| Crystal | Space group | Case | Method | Remark | Result |
|---|---|---|---|---|---|
| ScInAlN3 | P2/m | neutral vacant In site (VIn) (site 2 of 2), relative to the pure elements, supercell of 48 atoms | DFT-PBEsol | - | formation enthalpy 4.28 eV |
| CdZn2O3 (010) | Cc | 5.0 Å thick layer | HISS | - | CBM depth below vacuum 3.48 eV |
| Sr2Ca2Pt2Pd | R3m | - | DFT (LDA) | doubtful: it includes the strain energy of another functional's geometry | formation enthalpy -0.68 eV per atom |
| Pt4Cu3Sn (100) | I4/mmm | 4.0 Å thick layer | DFT-r2SCAN | - | average nearest-neighbor distance 2.589 Å; film thickness measured between the outermost atomic centers 2.892 Å; minimum interatomic distance 2.557 Å |
| Ga2Sn2Bi (100) | P4/mbm | 4.3 Å thick layer | DFT-HSE06 | - | average DOS within approximately ±0.2 eV of the Fermi level 0.479 states/eV per atom |
| In6AlP3As4 | Cm | - | optB88-vdW | - | average DOS within approximately ±0.4 eV of the Fermi level 0.447 states/eV per atom |
| 6R-TaS2 | R3m | I substituting for S (site 1 of 4), 25% I | r2SCAN+rVV10 | - | average DOS within approximately ±0.4 eV of the Fermi level 0.527 states/eV per atom |
| ordered PbS0.25Te0.75 (100) | C2/m | 21.8 Å thick layer | rSCAN | - | VBM depth below vacuum 5.31 eV |
| Ni6In2SnSb | P2 | Al substituting for In (site 2 of 2), 1 in 6 | PET-OMat-S (machine-learned potential) | - | substitutional energy -0.38 eV |
| Cd3Hg2STe4 | P1 | Zn-for-Cd substitution (ZnCd) (next to 4 Te), 1-in-9 replacement | SevenNet-l3i5 (machine-learned potential) | - | substitutional energy -0.03 eV |
| BeZnTe2 | Cm | - | HISS | doubtful | electron effective mass m* 0.37 m₀ |
| LaRhGa5 | P4/mmm | - | r2SCAN+SOC | - | average DOS within approximately ±0.4 eV of the Fermi level 0.323 states/eV per atom |